DFT results

r2SCAN+rVV10 run on perovskite polymorph of BaTiO3, (111) film clamped to the lattice of SrRuO3, space group R3m, pseudocubic axes a ≤ b ≤ c (remark: this method missed its lab check; the cell is polar, so this may be a frozen ferroelectric's response; r2SCAN+rVV10 missed a lab check of how strain shifts anatase's soft mode) finished: soft-mode frequency along a = 192 cm-1, soft-mode frequency along b = 192 cm-1, soft-mode frequency along c = 192 cm-1, soft-mode share of the ionic permittivity along a = 0.18, soft-mode share of the ionic permittivity along b = 0.18, soft-mode share of the ionic permittivity along c = 0.76
DFT-PBEsol run on perovskite SrTiO3 with 1 Zn for Ti and 1 O vacancy in 4 formula units, lowest arrangement found, stress-free, space group Cm, pseudocubic axes a ≤ b ≤ c (remark: the same calculation in r2SCAN+rVV10 missed its lab check; the cell is polar, so this may be a frozen ferroelectric's response; omits the quantum motion that keeps real SrTiO3 non-polar) finished: soft-mode frequency along a = 79 cm-1, soft-mode frequency along b = 70 cm-1, soft-mode frequency along c = 79 cm-1, soft-mode share of the ionic permittivity along a = 0.14, soft-mode share of the ionic permittivity along b = 0.28, soft-mode share of the ionic permittivity along c = 0.15
r2SCAN+rVV10 run on perovskite polymorph of BaTiO3, (001) film at +2% biaxial strain, space group Amm2, pseudocubic axes a ≤ b (remark: this method missed its lab check; the cell is polar, so this may be a frozen ferroelectric's response; r2SCAN+rVV10 missed a lab check of how strain shifts anatase's soft mode) finished: soft-mode frequency along a = 163 cm-1, soft-mode frequency along b = 163 cm-1, soft-mode frequency along c = 135 cm-1, soft-mode share of the ionic permittivity along a = 0.21, soft-mode share of the ionic permittivity along b = 0.21, soft-mode share of the ionic permittivity along c = 0.97
DFT (LDA) run on Ti-site-substituted BaTiO3 in the perovskite structure (4 Hf per 8 f.u.), one quasi-random cell, stress-free, space group Cc, pseudocubic axes a ≤ b ≤ c (remark: the same calculation in r2SCAN+rVV10 missed its lab check; the cell is polar, so this may be a frozen ferroelectric's response) finished: soft-mode frequency along a = 102 cm-1, soft-mode frequency along b = 147 cm-1, soft-mode frequency along c = 147 cm-1, soft-mode share of the ionic permittivity along a = 0.18, soft-mode share of the ionic permittivity along b = 0.20, soft-mode share of the ionic permittivity along c = 0.20
DFT-PBEsol run on 8-formula-unit perovskite SrTiO3 cell containing 2 In in place of Ti and 1 vacant O site, lowest arrangement found, stress-free, space group P1, pseudocubic axes a ≤ b ≤ c (remark: the same calculation in r2SCAN+rVV10 missed its lab check; the cell is polar, so this may be a frozen ferroelectric's response; omits the quantum motion that keeps real SrTiO3 non-polar) finished: soft-mode frequency along a = 76 cm-1, soft-mode frequency along b = 40 cm-1, soft-mode frequency along c = 40 cm-1, soft-mode share of the ionic permittivity along a = 0.19, soft-mode share of the ionic permittivity along b = 0.25, soft-mode share of the ionic permittivity along c = 0.16
DFT-PBEsol run on superlattice of alternating rutile TiO2 and SnO2 layers in the (100) orientation, 1 and 3 cation planes in turn, stress-free, space group P2, the ideal rutile cell's axes (remark: the same calculation in r2SCAN+rVV10 missed its lab check; undoped rutile TiO2 comes out much too soft) finished: soft-mode frequency along a = 233 cm-1, soft-mode frequency along b = 224 cm-1, soft-mode frequency along c = 140 cm-1, soft-mode share of the ionic permittivity along a = 0.58, soft-mode share of the ionic permittivity along b = 0.41, soft-mode share of the ionic permittivity along c = 0.12
r2SCAN+rVV10 run on (110)-oriented SrTiO3/SrZrO3 perovskite superlattice, 1 and 1 cation planes in turn, stress-free, space group P21, pseudocubic axes a ≤ b (remark: this method missed its lab check; the cell is polar, so this may be a frozen ferroelectric's response; omits the quantum motion that keeps real SrTiO3 non-polar) finished: soft-mode frequency along a = 91 cm-1, soft-mode frequency along b = 139 cm-1, soft-mode frequency along c = 144 cm-1, soft-mode share of the ionic permittivity along a = 0.13, soft-mode share of the ionic permittivity along b = 0.18, soft-mode share of the ionic permittivity along c = 0.32
r2SCAN+rVV10 run on anatase TiO2:Sc,Sb (4 Sc and 4 Sb at Ti sites, 8-formula-unit cell), lowest arrangement found, stress-free, space group I-4m2, the ideal anatase cell's axes a ≤ b (remark: this method missed its lab check) finished: soft-mode frequency along a = 286 cm-1, soft-mode frequency along b = 286 cm-1, soft-mode frequency along c = 366 cm-1, soft-mode share of the ionic permittivity along a = 0.39, soft-mode share of the ionic permittivity along b = 0.39, soft-mode share of the ionic permittivity along c = 0.27
DFT-PBEsol run on rutile TiO2 with 2 Ti replaced by Al and 1 oxygen vacancy in a supercell of 8 formula units, lowest arrangement found, (110) film at 0% biaxial strain, space group Cm, the ideal rutile cell's axes a ≤ b (remark: the same calculation in r2SCAN+rVV10 missed its lab check; r2SCAN+rVV10 missed a lab check of how strain shifts anatase's soft mode; undoped rutile TiO2 comes out much too soft) finished: soft-mode frequency along a = 264 cm-1, soft-mode frequency along b = 264 cm-1, soft-mode frequency along c = 129 cm-1, soft-mode share of the ionic permittivity along a = 0.17, soft-mode share of the ionic permittivity along b = 0.17, soft-mode share of the ionic permittivity along c = 0.42
DFT-PBEsol run on Ruddlesden-Popper Ca3Ti2O7, (001) film at -2% biaxial strain, space group Cmc21, the ideal Ruddlesden-Popper cell's axes a ≤ b (remark: the same calculation in r2SCAN+rVV10 missed its lab check; the cell is polar, so this may be a frozen ferroelectric's response; r2SCAN+rVV10 missed a lab check of how strain shifts anatase's soft mode) finished: soft-mode frequency along a = 115 cm-1, soft-mode frequency along b = 115 cm-1, soft-mode frequency along c = 217 cm-1, soft-mode share of the ionic permittivity along a = 0.17, soft-mode share of the ionic permittivity along b = 0.17, soft-mode share of the ionic permittivity along c = 0.18
DFT (LDA) run on rutile TiO2 with 2 Ga for Ti and 1 O vacancy in 8 formula units, lowest arrangement found, (101) film clamped to the lattice of IrO2, space group P1, the ideal rutile cell's axes (remark: the same calculation in r2SCAN+rVV10 missed its lab check; for one orientation of the dopants; r2SCAN+rVV10 missed a lab check of how strain shifts anatase's soft mode; undoped rutile TiO2 comes out much too soft) finished: soft-mode frequency along a = 61 cm-1, soft-mode frequency along b = 61 cm-1, soft-mode frequency along c = 141 cm-1, soft-mode share of the ionic permittivity along a = 0.20, soft-mode share of the ionic permittivity along b = 0.17, soft-mode share of the ionic permittivity along c = 0.12
DFT (LDA) run on a (100) superlattice of rutile TiO2 and SiO2, 3 and 1 cation planes in turn, stress-free, space group P2/m, the ideal rutile cell's axes (remark: the same calculation in r2SCAN+rVV10 missed its lab check; undoped rutile TiO2 comes out much too soft) finished: soft-mode frequency along a = 198 cm-1, soft-mode frequency along b = 198 cm-1, soft-mode frequency along c = 145 cm-1, soft-mode share of the ionic permittivity along a = 0.19, soft-mode share of the ionic permittivity along b = 0.48, soft-mode share of the ionic permittivity along c = 0.73
DFT (LDA) run on rutile-phase TiO2 doped substitutionally with 2 Y in place of Ti and interstitially with 2 Li per 8 formula units, lowest arrangement found, stress-free, space group C2, the ideal rutile cell's axes a ≤ b (remark: the same calculation in r2SCAN+rVV10 missed its lab check; functionals disagree on how polar it is; the cell is polar, so this may be a frozen ferroelectric's response; undoped rutile TiO2 comes out much too soft) finished: soft-mode frequency along a = 216 cm-1, soft-mode frequency along b = 216 cm-1, soft-mode frequency along c = 63 cm-1, soft-mode share of the ionic permittivity along a = 0.44, soft-mode share of the ionic permittivity along b = 0.42, soft-mode share of the ionic permittivity along c = 0.22
r2SCAN+rVV10 run on perovskite SrTiO3 with 1 La for Sr and 1 Al for Ti in 4 formula units, lowest arrangement found, (111) film at -2% biaxial strain, space group P1, pseudocubic axes a ≤ b ≤ c (remark: this method missed its lab check; for one orientation of the dopants; the cell is polar, so this may be a frozen ferroelectric's response; r2SCAN+rVV10 missed a lab check of how strain shifts anatase's soft mode; omits the quantum motion that keeps real SrTiO3 non-polar) finished: soft-mode frequency along a = 178 cm-1, soft-mode frequency along b = 121 cm-1, soft-mode frequency along c = 191 cm-1, soft-mode share of the ionic permittivity along a = 0.27, soft-mode share of the ionic permittivity along b = 0.14, soft-mode share of the ionic permittivity along c = 0.47
DFT-PBEsol run on RP-phase Sr3Ti2O7 co-doped with 2 La and 2 Na at the Sr site per 2 f.u., lowest arrangement found, stress-free, space group Cc, the ideal Ruddlesden-Popper cell's axes a ≤ b (remark: the same calculation in r2SCAN+rVV10 missed its lab check; the cell is polar, so this may be a frozen ferroelectric's response) finished: soft-mode frequency along a = 85 cm-1, soft-mode frequency along b = 85 cm-1, soft-mode frequency along c = 160 cm-1, soft-mode share of the ionic permittivity along a = 0.10, soft-mode share of the ionic permittivity along b = 0.10, soft-mode share of the ionic permittivity along c = 0.11
r2SCAN+rVV10 run on rutile TiO2 with 3 Hf for Ti in 8 formula units, one quasi-random cell, stress-free, space group Imm2, the ideal rutile cell's axes a ≤ b (remark: this method missed its lab check; the cell is polar, so this may be a frozen ferroelectric's response; undoped rutile TiO2 comes out much too soft) finished: soft-mode frequency along a = 169 cm-1, soft-mode frequency along b = 169 cm-1, soft-mode frequency along c = 98 cm-1, soft-mode share of the ionic permittivity along a = 0.54, soft-mode share of the ionic permittivity along b = 0.54, soft-mode share of the ionic permittivity along c = 0.17
DFT (LDA) run on (Nb, N) co-substituted perovskite SrHfO3 (1 Nb on Hf sites and 1 N on O sites per 8 formula units), lowest arrangement found, stress-free, space group P1, pseudocubic axes a ≤ b ≤ c (remark: the same calculation in r2SCAN+rVV10 missed its lab check; the cell is polar, so this may be a frozen ferroelectric's response) finished: soft-mode frequency along a = 185 cm-1, soft-mode frequency along b = 193 cm-1, soft-mode frequency along c = 193 cm-1, soft-mode share of the ionic permittivity along a = 0.24, soft-mode share of the ionic permittivity along b = 0.23, soft-mode share of the ionic permittivity along c = 0.09
r2SCAN+rVV10 run on perovskite SrTiO3 with 1 Ti substituting for Sr and 1 Sr vacancy per 4 formula units, lowest arrangement found, stress-free, space group P1, pseudocubic axes a ≤ b ≤ c (remark: this method missed its lab check; omits the quantum motion that keeps real SrTiO3 non-polar) finished: soft-mode frequency along a = 319 cm-1, soft-mode frequency along b = 298 cm-1, soft-mode frequency along c = 354 cm-1, soft-mode share of the ionic permittivity along a = 0.21, soft-mode share of the ionic permittivity along b = 0.28, soft-mode share of the ionic permittivity along c = 0.11
DFT (LDA) run on superlattice of alternating rutile TiO2 and HfO2 layers in the (100) orientation, 1 and 3 cation planes in turn, stress-free, space group P2, the ideal rutile cell's axes (remark: the same calculation in r2SCAN+rVV10 missed its lab check; undoped rutile TiO2 comes out much too soft) finished: soft-mode frequency along a = 188 cm-1, soft-mode frequency along b = 197 cm-1, soft-mode frequency along c = 317 cm-1, soft-mode share of the ionic permittivity along a = 0.13, soft-mode share of the ionic permittivity along b = 0.53, soft-mode share of the ionic permittivity along c = 0.86
DFT (LDA) run on (La, Ga) co-substituted perovskite SrTiO3 (1 La on Sr sites and 1 Ga on Ti sites per 8 formula units), one quasi-random cell, stress-free, space group P1, pseudocubic axes a ≤ b ≤ c (remark: the same calculation in r2SCAN+rVV10 missed its lab check; functionals disagree on how polar it is; the cell is polar, so this may be a frozen ferroelectric's response; omits the quantum motion that keeps real SrTiO3 non-polar) finished: soft-mode frequency along a = 89 cm-1, soft-mode frequency along b = 78 cm-1, soft-mode frequency along c = 78 cm-1, soft-mode share of the ionic permittivity along a = 0.12, soft-mode share of the ionic permittivity along b = 0.73, soft-mode share of the ionic permittivity along c = 0.20
DFT (LDA) run on rutile TiO2 supercell (8 formula units) with 2 Ta substituting for Ti and 2 N for O, lowest arrangement found, stress-free, space group P1, the ideal rutile cell's axes a ≤ b (remark: the same calculation in r2SCAN+rVV10 missed its lab check; undoped rutile TiO2 comes out much too soft) finished: soft-mode frequency along a = 46 cm-1, soft-mode frequency along b = 151 cm-1, soft-mode frequency along c = 184 cm-1, soft-mode share of the ionic permittivity along a = 0.11, soft-mode share of the ionic permittivity along b = 0.49, soft-mode share of the ionic permittivity along c = 0.55
DFT-PBEsol run on perovskite polymorph of NdLuO3, stress-free, space group Pnma, pseudocubic axes a ≤ b ≤ c (remark: the same calculation in r2SCAN+rVV10 missed its lab check) finished: soft-mode frequency along a = 135 cm-1, soft-mode frequency along b = 135 cm-1, soft-mode frequency along c = 88 cm-1, soft-mode share of the ionic permittivity along a = 0.17, soft-mode share of the ionic permittivity along b = 0.17, soft-mode share of the ionic permittivity along c = 0.38
DFT (LDA) run on perovskite polymorph of CaTiO3, (001) film clamped to the lattice of LaNiO3, space group P21/m, pseudocubic axes a ≤ b (remark: the same calculation in r2SCAN+rVV10 missed its lab check; r2SCAN+rVV10 missed a lab check of how strain shifts anatase's soft mode) finished: soft-mode frequency along a = 126 cm-1, soft-mode frequency along b = 99 cm-1, soft-mode frequency along c = 100 cm-1, soft-mode share of the ionic permittivity along a = 0.79, soft-mode share of the ionic permittivity along b = 0.35, soft-mode share of the ionic permittivity along c = 0.90
DFT (LDA) run on anatase TiO2, (101) film at -3% biaxial strain, space group C2/m, the ideal anatase cell's axes (remark: the same calculation in r2SCAN+rVV10 missed its lab check; r2SCAN+rVV10 missed a lab check of how strain shifts anatase's soft mode) finished: soft-mode frequency along a = 220 cm-1, soft-mode frequency along b = 287 cm-1, soft-mode frequency along c = 374 cm-1, soft-mode share of the ionic permittivity along a = 0.80, soft-mode share of the ionic permittivity along b = 0.52, soft-mode share of the ionic permittivity along c = 0.91